Computed values

crystal & symmetry & case & method & surface energy σ [J/m²] \\
\hline
BeTa2 & I4/mcm & (101) surface, 9.4 Å film & PBEsol & 3.08 \\